Simulation summary

Calculations on gaseous PF4⁻ (singlet, anion of: phosphorus tetrafluoride) with ωB97X-D3(BJ) yield a minimum P–F distance between central atom and ligand of 1.621 Å, a longest center-to-ligand P–F distance of 1.754 Å, a F-P-F bond angle (min.) of 87 ° and a widest F–P–F angle of 170 °.